Calculated properties

compound & symmetry & case & functional & remark & energy of substitution [eV] \\
\hline
wolframite-type zinc molybdate & - & Ag on the Zn site, 1 out of 4 & PBEsol & - & 3.5 \\
orthorhombic copper zinc silicon selenide & - & Ni on the Cu site, 1 out of 8 & r2SCAN & - & 0.5 \\
SrSnO3 (strontium stannate) & R-3c, no. 167 & Si on the Sn site, 1 out of 8 & HSE06 & doubtful: it includes the strain energy of another functional's geometry & -2.2 \\
hexagonal GaTe & P63/mmc & Cu substituting for Te, 1 in 16 & rVV10 & - & 2.3 \\
AgCu7 & Fmmm & Li substituting for Ag, 1 in 4 & vdW-DF2 & - & -0.9 \\
BaTiV2O8 (barium titanium vanadium oxide) & P-3m1, no. 164 & Br on the O site (1-fold site), 1 out of 24 & r2SCAN+D3(BJ)-ATM & - & 1.9 \\
As3BiGa4 & C2, no. 5 & Zn on the Ga site (next to 2 As and 2 Bi), 1 out of 24 & HSE06 & doubtful: it includes the strain energy of another functional's geometry & 0.4 \\
Ti-Au compound TiAu4 & C2/m, no. 12 & Sn on the Au site, 1 out of 24 & HSE06 & - & 1.2 \\
CaPd2GeSi & I4mm & Sn substituting for Si, 1 in 5 & r2SCAN+SOC & doubtful: it includes the strain energy of another functional's geometry & 0.5 \\
AlCTi2 MAX phase & - & N on the C site, 1 out of 8 & PBEsol & - & -2.3 \\
Al3Ga2N4P & I-4m2, no. 119 & Si on the N site (next to 4 Al), 1 out of 20 & PBEsol & - & 6.2 \\
Hf2Si (dihafnium silicide) & I4/mcm, no. 140 & Ta on the Hf site, 1 out of 16 & PBEsol & - & 0.2 \\
MnCoGe & P63/mmc & Rh substituting for Co, 1 in 12 & r2SCAN & doubtful & -0.7 \\
C4Mo5N4Ta3 & Cm, no. 8 & B on the C site (site 3 of 3), 1 out of 8 & r2SCAN & - & 0.6 \\
ScIn2AlN4 (scandium indium aluminum nitride) & P2/m, no. 10 & Zn on the Al site, 1 out of 4 & r2SCAN+D3(BJ) & doubtful: it includes the strain energy of another functional's geometry & 3.4 \\
moissanite-6H (silicon carbide) & - & Cu on the Si site (site 1 of 3), 1 out of 24 & PBEsol & - & 4.9 \\
Ca2AlGeP & P-1 & In substituting for Al, 1 in 6 & HSE06 & - & 0.6 \\
CaCu2GeS4 & I-42m & Se substituting for S, 1 in 16 & PBEsol & - & 0.3 \\
wolframite-type ScNbO4 & P2/c & Gd substituting for Sc, 1 in 4 & PBEsol & - & 0.2 \\
In7GaTe8 & C2 & Cd substituting for In (site 5 of 5), 1 in 14 & HSE06 & - & 0.3 \\
BBaIr2P & I4mm, no. 107 & Al on the B site, 1 out of 5 & TM & doubtful: it includes the strain energy of another functional's geometry & -0.1 \\
As2In4NP & Pmm2, no. 25 & Ge on the P site, 1 out of 4 & r2SCAN+rVV10 & doubtful: it includes the strain energy of another functional's geometry & 1.5 \\
HfSn2PtSe8 (hafnium tin platinum selenide) & - & Ga on the Sn site (site 2 of 2) in a sheet, 1 out of 6 & MACE-MPA-0+D3(BJ) (machine-learned potential) & - & 0.2 \\
L12 Rh3Ta & Pm-3m, no. 221 & Mo on the Rh site, 1 out of 24 & PET-OMat-S (machine-learned potential) & - & 1.2 \\
Zr-Ag-Zn compound ZrAgZn2 & Fm-3m, no. 225 & Mg on the Zn site, 1 out of 16 & HSE06 & - & 0.4 \\
Hf2CrB6 (hafnium chromium boride) & P-31m, no. 162 & Ta on the Hf site, 1 out of 6 & SevenNet-0 (machine-learned potential) & - & 0.8 \\
Sr2RuAlO6 & Fm-3m & Ba substituting for Sr, 1 in 8 & r2SCAN & not the ground state & 0.4 \\
YSc4AlN6 (yttrium scandium aluminum nitride) & Pm, no. 6 & Pb on the Sc site (site 4 of 4), 1 out of 16 & MACE-MPA-0 (machine-learned potential) & - & 6.3 \\
GeSi5 & Cc, no. 9 & P on the Si site (site 3 of 5), 1 out of 60 & HSE06 & - & 0.4 \\
TiAl3-type InPd3 & - & Cu on the Pd site (site 1 of 2), 1 out of 24 & r2SCAN & - & 0.1 \\
Hg2Zn5S6Te & R3m & Br substituting for S (site 2 of 6), 1 in 18 & r2SCAN+D3(BJ)-ATM & doubtful: it includes the strain energy of another functional's geometry & 0.5 \\
Cu4In3AlSe8 (copper indium aluminum selenide) & P1, no. 1 & Hg on the In site (site 1 of 3), 1 out of 6 & PBEsol & - & 0.9 \\